Relaxed structures from a DFT study of these cases:
- a 2-atom Bi cluster on bare MgO(100)
- a single Bi adatom on bare MgO(100)
- a 3-atom Bi cluster on bare MgO(100)
- a 4-atom Bi cluster on bare MgO(100)
- a 5-atom Bi cluster on bare MgO(100)
- a 6-atom Bi cluster on bare MgO(100)

They can include metastable forms and reference structures, such as a clean host or a free molecule. Learned potentials proposed many of the starting structures, and made any amorphous part.

A slab (Bi5Mg48O48, net moment 1 μB), relaxed in r2SCAN+rVV10 with the first 32 atoms held:
101
Lattice="11.8655 0 0 0 11.8655 0 0 0 22.7" pbc="T T F"
O 1.465 1.476 2
O 4.431 1.476 2
O 7.398 1.476 2
O 10.364 1.476 2
Mg 2.948 2.96 2.04
Mg 5.915 2.96 2.04
Mg 8.881 2.96 2.04
Mg 11.847 2.96 2.04
O 1.465 4.443 2
O 4.431 4.443 2
O 7.398 4.443 2
O 10.364 4.443 2
Mg 2.948 5.926 2.04
Mg 5.915 5.926 2.04
Mg 8.881 5.926 2.04
Mg 11.847 5.926 2.04
O 1.465 7.409 2
O 4.431 7.409 2
O 7.398 7.409 2
O 10.364 7.409 2
Mg 2.948 8.892 2.04
Mg 5.915 8.892 2.04
Mg 8.881 8.892 2.04
Mg 11.847 8.892 2.04
O 1.465 10.376 2
O 4.431 10.376 2
O 7.398 10.376 2
O 10.364 10.376 2
Mg 2.948 11.859 2.04
Mg 5.915 11.859 2.04
Mg 8.881 11.859 2.04
Mg 11.847 11.859 2.04
Mg 1.465 1.476 4.123
Mg 4.432 1.476 4.12
Mg 7.398 1.476 4.12
Mg 10.364 1.475 4.122
O 2.948 2.959 4.124
O 5.912 2.963 4.123
O 8.883 2.963 4.122
O 11.847 2.959 4.124
Mg 1.465 4.442 4.122
Mg 4.431 4.441 4.122
Mg 7.398 4.44 4.117
Mg 10.364 4.441 4.122
O 2.948 5.926 4.122
O 5.915 5.926 4.121
O 8.88 5.926 4.121
O 11.847 5.926 4.122
Mg 1.465 7.409 4.122
Mg 4.429 7.411 4.119
Mg 7.398 7.41 4.12
Mg 10.366 7.41 4.119
O 2.948 8.893 4.122
O 5.914 8.891 4.121
O 8.882 8.89 4.12
O 11.848 8.893 4.122
Mg 1.464 10.376 4.121
Mg 4.432 10.377 4.122
Mg 7.398 10.377 4.116
Mg 10.363 10.377 4.122
O 2.948 11.859 4.123
O 5.911 11.857 4.121
O 8.884 11.857 4.119
O 11.848 11.859 4.123
O 1.465 1.476 6.246
O 4.425 1.474 6.248
O 7.4 1.479 6.201
O 10.369 1.474 6.246
Mg 5.909 2.949 6.216
Mg 8.889 2.947 6.216
Mg 2.945 2.962 6.208
Mg 11.848 2.96 6.209
O 1.464 4.444 6.244
O 4.431 4.446 6.242
O 10.363 4.445 6.245
O 7.399 4.452 6.246
Mg 2.946 5.927 6.205
Mg 5.904 5.937 6.195
Mg 8.891 5.936 6.196
Mg 11.849 5.926 6.205
O 1.465 7.409 6.243
O 4.43 7.41 6.24
O 7.398 7.407 6.243
O 10.366 7.41 6.241
Mg 2.947 8.893 6.204
Mg 5.912 8.892 6.203
Mg 8.883 8.892 6.203
Mg 11.848 8.893 6.204
O 1.465 10.375 6.244
O 4.431 10.374 6.244
O 7.401 10.365 6.224
O 10.364 10.375 6.246
Mg 2.946 11.856 6.204
Mg 5.917 11.86 6.215
Mg 8.878 11.861 6.213
Mg 11.847 11.858 6.206
Bi 7.322 4.072 9.213
Bi 7.145 11.497 9.394
Bi 5.237 1.936 9.684
Bi 9.145 1.791 9.995
Bi 7.07 2.849 11.944

A slab (Bi5Mg48O48, net moment 1 μB), relaxed in r2SCAN+rVV10 with the first 32 atoms held:
101
Lattice="11.8655 0 0 0 11.8655 0 0 0 22.7" pbc="T T F"
O 1.465 1.476 2
O 4.431 1.476 2
O 7.398 1.476 2
O 10.364 1.476 2
Mg 2.948 2.96 2.04
Mg 5.915 2.96 2.04
Mg 8.881 2.96 2.04
Mg 11.847 2.96 2.04
O 1.465 4.443 2
O 4.431 4.443 2
O 7.398 4.443 2
O 10.364 4.443 2
Mg 2.948 5.926 2.04
Mg 5.915 5.926 2.04
Mg 8.881 5.926 2.04
Mg 11.847 5.926 2.04
O 1.465 7.409 2
O 4.431 7.409 2
O 7.398 7.409 2
O 10.364 7.409 2
Mg 2.948 8.892 2.04
Mg 5.915 8.892 2.04
Mg 8.881 8.892 2.04
Mg 11.847 8.892 2.04
O 1.465 10.376 2
O 4.431 10.376 2
O 7.398 10.376 2
O 10.364 10.376 2
Mg 2.948 11.859 2.04
Mg 5.915 11.859 2.04
Mg 8.881 11.859 2.04
Mg 11.847 11.859 2.04
Mg 1.465 1.475 4.12
Mg 4.433 1.475 4.12
Mg 7.397 1.476 4.123
Mg 10.362 1.475 4.119
O 2.947 2.959 4.122
O 5.915 2.96 4.122
O 8.881 2.96 4.122
O 11.848 2.96 4.122
Mg 1.465 4.446 4.118
Mg 4.432 4.444 4.123
Mg 7.397 4.443 4.123
Mg 10.364 4.444 4.123
O 2.95 5.922 4.123
O 5.916 5.926 4.124
O 8.881 5.926 4.125
O 11.844 5.923 4.123
Mg 1.466 7.409 4.121
Mg 4.431 7.409 4.123
Mg 7.398 7.409 4.124
Mg 10.364 7.41 4.121
O 2.952 8.894 4.122
O 5.916 8.892 4.123
O 8.88 8.893 4.123
O 11.843 8.895 4.119
Mg 1.465 10.374 4.118
Mg 4.431 10.374 4.123
Mg 7.397 10.375 4.122
Mg 10.364 10.375 4.122
O 2.949 11.861 4.121
O 5.915 11.858 4.122
O 8.881 11.858 4.123
O 11.846 11.861 4.121
O 1.465 1.479 6.245
O 4.433 1.475 6.242
O 7.398 1.476 6.245
O 10.362 1.476 6.242
Mg 2.959 2.949 6.197
Mg 11.836 2.948 6.195
Mg 5.916 2.959 6.206
Mg 8.879 2.959 6.206
O 4.431 4.439 6.245
O 7.398 4.442 6.247
O 10.365 4.441 6.246
Mg 2.956 5.938 6.22
Mg 5.917 5.924 6.21
Mg 8.878 5.926 6.21
Mg 11.838 5.941 6.215
O 1.464 7.407 6.202
O 4.439 7.409 6.248
O 7.399 7.409 6.248
O 10.359 7.413 6.249
Mg 2.949 8.89 6.218
Mg 5.915 8.894 6.207
Mg 8.879 8.895 6.207
Mg 11.85 8.892 6.207
O 1.46 10.386 6.227
O 4.433 10.377 6.244
O 7.398 10.376 6.245
O 10.364 10.376 6.248
Mg 2.95 11.858 6.206
Mg 5.915 11.858 6.205
Mg 8.879 11.858 6.206
Mg 11.844 11.86 6.204
O 1.464 4.433 6.251
Bi 1.341 4.807 9.215
Bi 1.803 9.213 9.406
Bi 11.468 7.207 9.808
Bi 3.51 6.797 9.877
Bi 1.413 6.047 11.949

A slab (Bi5Mg48O48, net moment 1 μB), relaxed in PBEsol with the first 32 atoms held:
101
Lattice="11.8655 0 0 0 11.8655 0 0 0 22.7" pbc="T T F"
O 1.465 1.476 2
O 4.431 1.476 2
O 7.398 1.476 2
O 10.364 1.476 2
Mg 2.948 2.96 2.04
Mg 5.915 2.96 2.04
Mg 8.881 2.96 2.04
Mg 11.847 2.96 2.04
O 1.465 4.443 2
O 4.431 4.443 2
O 7.398 4.443 2
O 10.364 4.443 2
Mg 2.948 5.926 2.04
Mg 5.915 5.926 2.04
Mg 8.881 5.926 2.04
Mg 11.847 5.926 2.04
O 1.465 7.409 2
O 4.431 7.409 2
O 7.398 7.409 2
O 10.364 7.409 2
Mg 2.948 8.892 2.04
Mg 5.915 8.892 2.04
Mg 8.881 8.892 2.04
Mg 11.847 8.892 2.04
O 1.465 10.376 2
O 4.431 10.376 2
O 7.398 10.376 2
O 10.364 10.376 2
Mg 2.948 11.859 2.04
Mg 5.915 11.859 2.04
Mg 8.881 11.859 2.04
Mg 11.847 11.859 2.04
O 11.852 0.004 4.149
Mg 1.469 1.482 4.117
Mg 4.431 1.481 4.141
Mg 7.397 1.478 4.136
Mg 10.363 1.482 4.127
O 2.941 2.948 4.149
O 11.851 2.942 4.149
O 5.915 2.958 4.133
O 8.884 2.953 4.138
Mg 1.466 4.447 4.14
Mg 4.43 4.446 4.136
Mg 7.396 4.447 4.135
Mg 10.363 4.45 4.131
O 2.95 5.928 4.132
O 5.916 5.928 4.129
O 8.877 5.929 4.13
O 11.845 5.929 4.13
Mg 1.465 7.403 4.135
Mg 4.43 7.405 4.136
Mg 7.397 7.408 4.133
Mg 10.364 7.405 4.136
O 2.949 8.894 4.132
O 5.915 8.893 4.131
O 8.88 8.895 4.132
O 11.846 8.896 4.132
Mg 1.468 10.368 4.134
Mg 4.436 10.37 4.132
Mg 7.397 10.373 4.135
Mg 10.36 10.369 4.134
O 2.939 11.864 4.145
O 5.915 11.858 4.134
O 8.888 11.863 4.142
Mg 5.915 2.964 6.234
Mg 8.859 2.982 6.241
O 1.462 4.446 6.224
O 4.446 4.453 6.247
O 10.351 4.45 6.224
Mg 2.946 5.926 6.249
Mg 5.914 5.929 6.228
Mg 8.876 5.933 6.238
Mg 2.951 8.881 6.23
Mg 5.915 8.887 6.228
Mg 8.878 8.886 6.229
Mg 11.847 8.879 6.23
Mg 2.984 11.822 6.232
Mg 8.861 11.844 6.24
Mg 11.836 11.808 6.222
Mg 5.918 11.857 6.231
O 4.432 1.471 6.269
O 7.401 1.476 6.271
O 10.372 1.472 6.31
Mg 2.978 3.001 6.283
Mg 11.84 3.015 6.263
O 7.392 4.446 6.262
Mg 11.847 5.934 6.256
O 1.466 7.413 6.265
O 4.432 7.41 6.268
O 7.396 7.411 6.266
O 10.361 7.415 6.262
O 1.466 10.37 6.259
O 4.439 10.367 6.264
O 7.396 10.373 6.269
O 10.36 10.372 6.267
O 1.46 1.464 6.372
Bi 1.616 1.254 8.942
Bi 10.544 1.629 9.143
Bi 10.172 4.436 9.52
Bi 2.93 3.682 9.681
Bi 0.869 5.676 9.871

A slab (Bi5Mg48O48, net moment 1 μB), relaxed in rev-vdW-DF2 with the first 32 atoms held:
101
Lattice="11.8655 0 0 0 11.8655 0 0 0 22.7" pbc="T T F"
O 1.465 1.476 2
O 4.431 1.476 2
O 7.398 1.476 2
O 10.364 1.476 2
Mg 2.948 2.96 2.04
Mg 5.915 2.96 2.04
Mg 8.881 2.96 2.04
Mg 11.847 2.96 2.04
O 1.465 4.443 2
O 4.431 4.443 2
O 7.398 4.443 2
O 10.364 4.443 2
Mg 2.948 5.926 2.04
Mg 5.915 5.926 2.04
Mg 8.881 5.926 2.04
Mg 11.847 5.926 2.04
O 1.465 7.409 2
O 4.431 7.409 2
O 7.398 7.409 2
O 10.364 7.409 2
Mg 2.948 8.892 2.04
Mg 5.915 8.892 2.04
Mg 8.881 8.892 2.04
Mg 11.847 8.892 2.04
O 1.465 10.376 2
O 4.431 10.376 2
O 7.398 10.376 2
O 10.364 10.376 2
Mg 2.948 11.859 2.04
Mg 5.915 11.859 2.04
Mg 8.881 11.859 2.04
Mg 11.847 11.859 2.04
Mg 1.466 1.481 4.119
O 5.914 2.957 4.148
O 8.881 2.958 4.149
Mg 4.433 4.447 4.15
Mg 10.362 4.448 4.149
O 2.95 5.927 4.148
O 5.917 5.929 4.146
O 8.878 5.929 4.147
O 11.845 5.93 4.145
O 5.915 8.893 4.15
O 2.938 0.001 4.166
O 11.859 0.002 4.166
Mg 4.434 1.478 4.157
Mg 7.398 1.478 4.151
Mg 10.363 1.481 4.154
O 2.94 2.945 4.163
O 11.856 2.944 4.162
Mg 1.463 4.447 4.157
Mg 7.398 4.445 4.152
Mg 1.465 7.404 4.151
Mg 4.43 7.406 4.154
Mg 7.398 7.408 4.15
Mg 10.364 7.407 4.153
O 2.949 8.895 4.151
O 8.88 8.894 4.151
O 11.847 8.896 4.151
Mg 1.466 10.37 4.155
Mg 4.435 10.37 4.15
Mg 7.397 10.373 4.152
Mg 10.36 10.371 4.151
O 5.913 11.858 4.152
O 8.883 11.858 4.152
O 4.43 1.472 6.296
O 7.399 1.476 6.3
O 10.369 1.472 6.286
Mg 2.975 2.998 6.285
Mg 5.919 2.962 6.268
Mg 8.871 2.967 6.272
Mg 11.826 2.999 6.298
O 1.458 4.44 6.252
O 4.444 4.45 6.272
O 7.395 4.443 6.292
O 10.352 4.451 6.264
Mg 2.945 5.924 6.289
Mg 5.916 5.928 6.266
Mg 8.877 5.93 6.272
Mg 11.848 5.93 6.281
O 1.465 7.412 6.295
O 4.431 7.409 6.3
O 7.397 7.411 6.298
O 10.363 7.413 6.296
Mg 2.95 8.882 6.27
Mg 5.916 8.888 6.267
Mg 8.879 8.888 6.269
Mg 11.846 8.883 6.269
O 1.464 10.377 6.296
O 4.438 10.368 6.297
O 7.397 10.375 6.3
O 10.36 10.373 6.301
Mg 2.98 11.825 6.271
Mg 11.823 11.824 6.264
Mg 5.921 11.858 6.268
Mg 8.87 11.854 6.269
O 1.466 1.471 6.45
Bi 1.695 1.382 9.056
Bi 10.674 1.936 9.515
Bi 3.205 3.826 9.659
Bi 10.458 4.788 9.672
Bi 1.274 5.947 9.873

A slab (Bi5Mg48O48, net moment 1 μB), relaxed in PBEsol with the first 32 atoms held:
101
Lattice="11.8655 0 0 0 11.8655 0 0 0 22.7" pbc="T T F"
O 1.465 1.476 2
O 4.431 1.476 2
O 7.398 1.476 2
O 10.364 1.476 2
Mg 2.948 2.96 2.04
Mg 5.915 2.96 2.04
Mg 8.881 2.96 2.04
Mg 11.847 2.96 2.04
O 1.465 4.443 2
O 4.431 4.443 2
O 7.398 4.443 2
O 10.364 4.443 2
Mg 2.948 5.926 2.04
Mg 5.915 5.926 2.04
Mg 8.881 5.926 2.04
Mg 11.847 5.926 2.04
O 1.465 7.409 2
O 4.431 7.409 2
O 7.398 7.409 2
O 10.364 7.409 2
Mg 2.948 8.892 2.04
Mg 5.915 8.892 2.04
Mg 8.881 8.892 2.04
Mg 11.847 8.892 2.04
O 1.465 10.376 2
O 4.431 10.376 2
O 7.398 10.376 2
O 10.364 10.376 2
Mg 2.948 11.859 2.04
Mg 5.915 11.859 2.04
Mg 8.881 11.859 2.04
Mg 11.847 11.859 2.04
Mg 1.465 1.476 4.137
Mg 4.433 1.475 4.135
Mg 7.398 1.476 4.136
Mg 10.362 1.475 4.136
O 2.948 2.959 4.137
O 5.912 2.964 4.138
O 8.883 2.964 4.137
O 11.847 2.959 4.136
Mg 1.465 4.442 4.135
Mg 4.431 4.441 4.137
Mg 7.398 4.439 4.13
Mg 10.364 4.441 4.137
O 2.948 5.926 4.134
O 5.916 5.925 4.135
O 8.88 5.926 4.135
O 11.847 5.926 4.134
Mg 1.465 7.409 4.135
Mg 4.429 7.41 4.132
Mg 7.398 7.411 4.135
Mg 10.366 7.41 4.133
O 2.948 8.893 4.134
O 5.914 8.891 4.133
O 8.882 8.89 4.133
O 11.848 8.893 4.134
Mg 1.464 10.376 4.135
Mg 4.433 10.377 4.136
Mg 7.398 10.379 4.13
Mg 10.363 10.377 4.137
O 2.948 11.859 4.136
O 5.91 11.857 4.135
O 8.885 11.856 4.134
O 11.848 11.859 4.136
O 7.4 1.48 6.222
Mg 5.908 2.948 6.248
Mg 8.891 2.946 6.248
Mg 2.944 2.962 6.233
Mg 11.849 2.96 6.232
Mg 2.946 5.927 6.228
Mg 5.903 5.938 6.221
Mg 8.892 5.937 6.222
Mg 11.849 5.926 6.228
Mg 2.946 8.892 6.228
Mg 5.91 8.891 6.227
Mg 8.885 8.891 6.228
Mg 11.848 8.893 6.228
Mg 2.944 11.855 6.229
Mg 8.879 11.862 6.248
Mg 11.848 11.857 6.229
O 1.465 1.476 6.274
O 4.422 1.474 6.283
O 10.371 1.474 6.278
O 1.464 4.444 6.272
O 4.43 4.446 6.273
O 10.365 4.446 6.273
O 7.399 4.455 6.284
O 1.465 7.409 6.271
O 4.429 7.41 6.269
O 7.397 7.407 6.272
O 10.366 7.41 6.27
O 1.464 10.374 6.272
O 4.428 10.373 6.274
O 7.4 10.362 6.256
O 10.366 10.374 6.274
Mg 5.918 11.86 6.251
Bi 7.316 4.039 9.207
Bi 7.213 11.467 9.396
Bi 5.272 1.865 9.656
Bi 9.17 1.786 9.976
Bi 7.081 2.781 11.925

A slab (Bi5Mg48O48, net moment 1 μB), relaxed in rev-vdW-DF2 with the first 32 atoms held:
101
Lattice="11.8655 0 0 0 11.8655 0 0 0 22.7" pbc="T T F"
O 1.465 1.476 2
O 4.431 1.476 2
O 7.398 1.476 2
O 10.364 1.476 2
Mg 2.948 2.96 2.04
Mg 5.915 2.96 2.04
Mg 8.881 2.96 2.04
Mg 11.847 2.96 2.04
O 1.465 4.443 2
O 4.431 4.443 2
O 7.398 4.443 2
O 10.364 4.443 2
Mg 2.948 5.926 2.04
Mg 5.915 5.926 2.04
Mg 8.881 5.926 2.04
Mg 11.847 5.926 2.04
O 1.465 7.409 2
O 4.431 7.409 2
O 7.398 7.409 2
O 10.364 7.409 2
Mg 2.948 8.892 2.04
Mg 5.915 8.892 2.04
Mg 8.881 8.892 2.04
Mg 11.847 8.892 2.04
O 1.465 10.376 2
O 4.431 10.376 2
O 7.398 10.376 2
O 10.364 10.376 2
Mg 2.948 11.859 2.04
Mg 5.915 11.859 2.04
Mg 8.881 11.859 2.04
Mg 11.847 11.859 2.04
Mg 7.399 4.44 4.147
Mg 4.429 7.411 4.149
Mg 10.366 7.41 4.149
Mg 7.398 10.377 4.147
O 8.884 11.857 4.15
Mg 1.465 1.476 4.152
Mg 4.432 1.475 4.15
Mg 7.398 1.476 4.152
Mg 10.363 1.476 4.152
O 2.948 2.959 4.154
O 5.912 2.963 4.154
O 8.883 2.963 4.152
O 11.848 2.959 4.153
Mg 1.464 4.443 4.152
Mg 4.431 4.441 4.152
Mg 10.365 4.441 4.151
O 2.948 5.926 4.152
O 5.915 5.925 4.152
O 8.88 5.926 4.152
O 11.848 5.926 4.151
Mg 1.465 7.409 4.152
Mg 7.398 7.411 4.15
O 2.948 8.893 4.151
O 5.914 8.891 4.151
O 8.882 8.89 4.15
O 11.848 8.893 4.152
Mg 1.464 10.376 4.151
Mg 4.432 10.377 4.152
Mg 10.363 10.377 4.152
O 2.948 11.859 4.153
O 5.911 11.857 4.151
O 11.848 11.859 4.153
O 1.465 1.476 6.305
O 4.425 1.475 6.309
O 7.399 1.48 6.26
O 10.368 1.475 6.309
Mg 5.909 2.95 6.278
Mg 8.888 2.949 6.277
Mg 2.945 2.962 6.269
Mg 11.849 2.96 6.268
O 1.465 4.443 6.303
O 4.432 4.445 6.304
O 10.366 4.444 6.298
O 7.4 4.452 6.31
Mg 2.947 5.926 6.267
Mg 5.905 5.936 6.256
Mg 8.891 5.935 6.256
Mg 11.849 5.926 6.265
O 1.465 7.409 6.302
O 4.43 7.41 6.299
O 7.398 7.407 6.303
O 10.366 7.41 6.3
Mg 2.947 8.892 6.266
Mg 5.912 8.892 6.265
Mg 8.884 8.891 6.264
Mg 11.848 8.893 6.266
O 1.464 10.375 6.303
O 4.43 10.374 6.301
O 7.4 10.365 6.284
O 10.364 10.375 6.304
Mg 2.945 11.856 6.265
Mg 5.917 11.86 6.277
Mg 8.879 11.861 6.274
Mg 11.847 11.858 6.267
Bi 7.233 4.075 9.35
Bi 7.109 11.475 9.515
Bi 5.153 1.897 9.784
Bi 9.105 1.796 10.114
Bi 6.987 2.797 12.08

A slab (Bi6Mg48O48), relaxed in r2SCAN+rVV10 with the first 32 atoms held:
102
Lattice="11.8655 0 0 0 11.8655 0 0 0 22.7" pbc="T T F"
O 1.465 1.476 2
O 4.431 1.476 2
O 7.398 1.476 2
O 10.364 1.476 2
Mg 2.948 2.96 2.04
Mg 5.915 2.96 2.04
Mg 8.881 2.96 2.04
Mg 11.847 2.96 2.04
O 1.465 4.443 2
O 4.431 4.443 2
O 7.398 4.443 2
O 10.364 4.443 2
Mg 2.948 5.926 2.04
Mg 5.915 5.926 2.04
Mg 8.881 5.926 2.04
Mg 11.847 5.926 2.04
O 1.465 7.409 2
O 4.431 7.409 2
O 7.398 7.409 2
O 10.364 7.409 2
Mg 2.948 8.892 2.04
Mg 5.915 8.892 2.04
Mg 8.881 8.892 2.04
Mg 11.847 8.892 2.04
O 1.465 10.376 2
O 4.431 10.376 2
O 7.398 10.376 2
O 10.364 10.376 2
Mg 2.948 11.859 2.04
Mg 5.915 11.859 2.04
Mg 8.881 11.859 2.04
Mg 11.847 11.859 2.04
O 5.93 0.003 4.131
O 8.87 0.006 4.127
Mg 1.469 1.472 4.122
Mg 4.43 1.474 4.127
Mg 7.391 1.477 4.103
Mg 10.368 1.474 4.121
O 8.873 2.949 4.128
O 2.945 2.965 4.116
O 5.927 2.952 4.134
O 11.844 2.963 4.12
Mg 1.467 4.439 4.122
Mg 4.434 4.438 4.116
Mg 7.393 4.444 4.123
Mg 10.363 4.443 4.112
O 2.935 5.937 4.127
O 5.913 5.926 4.115
O 8.884 5.923 4.114
O 11.858 5.934 4.128
Mg 1.464 7.416 4.101
Mg 4.433 7.413 4.124
Mg 7.397 7.41 4.116
Mg 10.363 7.414 4.123
O 2.938 8.876 4.132
O 5.916 8.89 4.113
O 8.881 8.894 4.115
O 11.856 8.879 4.135
Mg 1.467 10.377 4.127
Mg 4.43 10.378 4.119
Mg 7.394 10.375 4.123
Mg 10.369 10.373 4.116
O 2.949 11.858 4.113
O 11.842 11.862 4.116
O 1.461 1.48 6.236
O 4.429 1.476 6.199
O 10.357 1.479 6.238
Mg 2.948 2.948 6.215
Mg 5.877 2.99 6.249
Mg 8.912 2.997 6.193
Mg 11.855 2.952 6.206
O 7.405 4.445 6.22
O 10.365 4.442 6.228
O 1.463 4.45 6.237
O 4.426 4.452 6.211
Mg 2.986 5.895 6.193
Mg 5.92 5.931 6.204
Mg 8.873 5.934 6.201
Mg 11.808 5.894 6.193
O 4.43 7.404 6.229
O 7.397 7.41 6.233
O 10.361 7.402 6.22
Mg 2.981 8.93 6.237
Mg 5.918 8.89 6.203
Mg 8.876 8.887 6.204
O 1.466 10.377 6.199
O 4.441 10.366 6.198
O 7.403 10.377 6.229
O 10.355 10.381 6.21
Mg 5.878 11.827 6.237
Mg 8.91 11.823 6.194
Mg 2.949 11.859 6.23
Mg 11.858 11.859 6.215
Mg 11.816 8.931 6.251
O 7.407 1.477 6.364
O 1.465 7.4 6.371
Bi 7.574 1.525 8.861
Bi 1.43 7.224 8.852
Bi 5.075 0.212 9.723
Bi 5.345 3.159 9.657
Bi 11.625 9.427 9.656
Bi 2.7 9.741 9.726

A slab (Bi6Mg48O48), relaxed in r2SCAN+rVV10 with the first 32 atoms held:
102
Lattice="11.8655 0 0 0 11.8655 0 0 0 22.7" pbc="T T F"
O 1.465 1.476 2
O 4.431 1.476 2
O 7.398 1.476 2
O 10.364 1.476 2
Mg 2.948 2.96 2.04
Mg 5.915 2.96 2.04
Mg 8.881 2.96 2.04
Mg 11.847 2.96 2.04
O 1.465 4.443 2
O 4.431 4.443 2
O 7.398 4.443 2
O 10.364 4.443 2
Mg 2.948 5.926 2.04
Mg 5.915 5.926 2.04
Mg 8.881 5.926 2.04
Mg 11.847 5.926 2.04
O 1.465 7.409 2
O 4.431 7.409 2
O 7.398 7.409 2
O 10.364 7.409 2
Mg 2.948 8.892 2.04
Mg 5.915 8.892 2.04
Mg 8.881 8.892 2.04
Mg 11.847 8.892 2.04
O 1.465 10.376 2
O 4.431 10.376 2
O 7.398 10.376 2
O 10.364 10.376 2
Mg 2.948 11.859 2.04
Mg 5.915 11.859 2.04
Mg 8.881 11.859 2.04
Mg 11.847 11.859 2.04
Mg 1.465 1.475 4.118
Mg 4.432 1.477 4.118
Mg 7.398 1.476 4.119
Mg 10.365 1.475 4.118
O 2.947 2.961 4.118
O 5.917 2.961 4.116
O 8.882 2.96 4.119
O 11.847 2.96 4.117
Mg 1.466 4.443 4.118
Mg 4.432 4.443 4.117
Mg 7.398 4.443 4.118
Mg 10.363 4.443 4.119
O 2.948 5.927 4.119
O 5.915 5.927 4.118
O 8.881 5.925 4.118
O 11.848 5.925 4.119
Mg 1.464 7.409 4.118
Mg 4.432 7.409 4.118
Mg 7.398 7.409 4.118
Mg 10.363 7.409 4.118
O 2.949 8.892 4.117
O 5.914 8.892 4.118
O 8.879 8.891 4.116
O 11.848 8.891 4.118
Mg 1.465 10.377 4.118
Mg 4.431 10.377 4.118
Mg 7.398 10.376 4.119
Mg 10.364 10.375 4.118
O 2.947 11.859 4.123
O 5.915 11.857 4.118
O 8.88 11.86 4.119
O 11.848 11.858 4.123
Mg 2.951 0.003 6.213
O 1.46 1.483 6.233
O 4.439 1.481 6.22
O 7.4 1.477 6.239
O 10.363 1.48 6.236
Mg 2.955 2.966 6.197
Mg 5.915 2.961 6.196
Mg 8.879 2.961 6.198
Mg 11.846 2.964 6.19
O 1.464 4.444 6.24
O 4.434 4.446 6.235
O 7.398 4.443 6.237
O 10.364 4.442 6.239
Mg 2.949 5.926 6.2
Mg 5.915 5.926 6.197
Mg 8.88 5.926 6.197
Mg 11.847 5.926 6.2
O 1.466 7.408 6.24
O 4.432 7.41 6.239
O 7.397 7.409 6.237
O 10.362 7.406 6.235
Mg 2.95 8.887 6.189
Mg 5.918 8.89 6.197
Mg 8.88 8.892 6.196
Mg 11.839 8.887 6.198
O 1.471 10.369 6.231
O 4.433 10.371 6.237
O 7.396 10.375 6.239
O 10.357 10.371 6.223
Mg 5.916 11.861 6.199
Mg 8.88 11.856 6.199
Mg 11.843 11.85 6.214
Bi 11.348 0.792 9.528
Bi 2.318 1.928 9.467
Bi 0.714 9.903 9.452
Bi 3.552 11.04 9.502
Bi 2.917 0.591 12.111
Bi 0.137 11.213 12.116

A slab (Bi6Mg48O48), relaxed in r2SCAN+rVV10 with the first 32 atoms held:
102
Lattice="11.8655 0 0 0 11.8655 0 0 0 22.7" pbc="T T F"
O 1.465 1.476 2
O 4.431 1.476 2
O 7.398 1.476 2
O 10.364 1.476 2
Mg 2.948 2.96 2.04
Mg 5.915 2.96 2.04
Mg 8.881 2.96 2.04
Mg 11.847 2.96 2.04
O 1.465 4.443 2
O 4.431 4.443 2
O 7.398 4.443 2
O 10.364 4.443 2
Mg 2.948 5.926 2.04
Mg 5.915 5.926 2.04
Mg 8.881 5.926 2.04
Mg 11.847 5.926 2.04
O 1.465 7.409 2
O 4.431 7.409 2
O 7.398 7.409 2
O 10.364 7.409 2
Mg 2.948 8.892 2.04
Mg 5.915 8.892 2.04
Mg 8.881 8.892 2.04
Mg 11.847 8.892 2.04
O 1.465 10.376 2
O 4.431 10.376 2
O 7.398 10.376 2
O 10.364 10.376 2
Mg 2.948 11.859 2.04
Mg 5.915 11.859 2.04
Mg 8.881 11.859 2.04
Mg 11.847 11.859 2.04
O 5.93 0.003 4.132
O 8.87 0.007 4.127
Mg 1.47 1.472 4.121
Mg 4.431 1.474 4.128
Mg 7.391 1.477 4.096
Mg 10.368 1.475 4.122
O 8.873 2.948 4.131
O 2.946 2.965 4.116
O 5.929 2.951 4.135
O 11.844 2.963 4.119
Mg 1.467 4.439 4.122
Mg 4.435 4.437 4.116
Mg 7.393 4.443 4.125
Mg 10.364 4.443 4.114
O 2.935 5.937 4.127
O 5.913 5.926 4.115
O 8.884 5.923 4.114
O 11.859 5.934 4.131
Mg 1.464 7.416 4.098
Mg 4.433 7.413 4.123
Mg 7.397 7.41 4.117
Mg 10.363 7.414 4.125
O 2.938 8.877 4.132
O 5.915 8.892 4.115
O 8.881 8.895 4.115
O 11.856 8.878 4.136
Mg 1.466 10.377 4.128
Mg 4.429 10.378 4.12
Mg 7.395 10.375 4.124
Mg 10.37 10.372 4.117
O 2.949 11.857 4.116
O 11.842 11.861 4.116
O 1.461 1.48 6.234
O 4.429 1.478 6.197
O 10.358 1.479 6.237
Mg 2.949 2.948 6.215
Mg 8.912 2.999 6.2
Mg 11.855 2.951 6.206
O 1.463 4.449 6.237
O 7.405 4.447 6.219
O 10.365 4.441 6.231
O 4.426 4.45 6.208
Mg 2.989 5.889 6.189
Mg 5.921 5.93 6.206
Mg 8.873 5.934 6.202
Mg 11.807 5.895 6.201
O 4.43 7.405 6.23
O 7.396 7.41 6.233
O 10.359 7.4 6.216
Mg 2.983 8.934 6.234
Mg 5.919 8.889 6.204
Mg 8.877 8.887 6.208
O 1.462 10.376 6.2
O 4.44 10.366 6.203
O 7.402 10.376 6.228
O 10.357 10.383 6.209
Mg 5.873 11.824 6.239
Mg 8.916 11.819 6.192
Mg 2.947 11.861 6.237
Mg 11.858 11.859 6.214
Mg 5.876 2.994 6.26
Mg 11.811 8.93 6.262
O 7.407 1.474 6.379
O 1.47 7.4 6.378
Bi 1.585 7.245 8.843
Bi 7.558 1.399 8.851
Bi 4.884 0.394 9.612
Bi 2.345 9.984 9.636
Bi 5.543 3.285 9.672
Bi 11.384 9.078 9.656
